crystal; symmetry; functional; result
orthorhombic TlCuZrSe2S; Cmcm, orthorhombic; r2SCAN shifted to the HSE06 gap; "n_∞ 3.18; high-frequency dielectric constant ε_∞ 10.1; RI at 589 nm 3.61; long-wavelength birefringence 0.289; birefringence at a wavelength of 589 nm 0.895; direct absorption onset at α = 1 μm⁻¹ 1.39 eV"
monoclinic C6H16Cl6HfN2S2; P2_1/c, monoclinic; r2SCAN+rVV10 shifted to the HSE06 gap; "n_∞ 1.76; high-frequency dielectric constant ε_∞ 3.08; RI at 589 nm 1.79; long-wavelength birefringence 0.160; birefringence at a wavelength of 589 nm 0.178; Abbe number 30"
CaZrGeO5; C2/c; r2SCAN shifted to the HSE06 gap; "n_∞ 1.84; high-frequency dielectric constant ε_∞ 3.40; RI at 589 nm 1.87; long-wavelength birefringence 0.061; birefringence at a wavelength of 589 nm 0.068; Abbe number 44"
K2LaPuO4; P2/m; r2SCAN shifted to the HSE06 gap; "n_∞ 1.91; high-frequency dielectric constant ε_∞ 3.65; RI at 589 nm 1.98; long-wavelength birefringence 0.153; birefringence at a wavelength of 589 nm 0.193; direct absorption onset at α = 1 μm⁻¹ 2.94 eV"
LaAuO; P4/nmm; r2SCAN shifted to the HSE06 gap; "n_∞ 3.75; high-frequency dielectric constant ε_∞ 14.1; RI at 589 nm 4.39; long-wavelength birefringence 0.937; birefringence at a wavelength of 589 nm 0.024; direct absorption onset at α = 1 μm⁻¹ 0.89 eV"
monoclinic C4H8CdO6; P2_1/c, monoclinic; r2SCAN+rVV10 shifted to the HSE06 gap; "n_∞ 1.62; high-frequency dielectric constant ε_∞ 2.63; RI at 589 nm 1.64; long-wavelength birefringence 0.124; birefringence at a wavelength of 589 nm 0.130; Abbe number 59"
monoclinic Ba3As2S8; P2_1/c, monoclinic; r2SCAN+rVV10 shifted to the HSE06 gap; "n_∞ 2.29; high-frequency dielectric constant ε_∞ 5.24; RI at 589 nm 2.41; long-wavelength birefringence 0.060; birefringence at a wavelength of 589 nm 0.081; direct absorption onset at α = 1 μm⁻¹ 3.00 eV"
orthorhombic CuVO4; Imma, orthorhombic; r2SCAN+rVV10 shifted to the HSE06 gap; "n_∞ 2.65; high-frequency dielectric constant ε_∞ 7.02; RI at 589 nm 3.04; long-wavelength birefringence 0.921; birefringence at a wavelength of 589 nm 1.257; direct absorption onset at α = 1 μm⁻¹ 2.34 eV"